O-deficient site (V_O) with added H close to the a-Al₂O₃/a-InGaZn₄O₇ interface, a-InGaZn₄O₇ side of interface 2, d = 0.2 Å by HISS (remark: one site in one model; shallow levels aren't counted; the passivant doesn't stay bonded at the defect; includes a wider rearrangement of the stack) -> stable charge state q at EF = EV (amorphous InGaZn₄O₇) 3 e, stable charge state at the CBM of amorphous InGaZn₄O₇ 1 e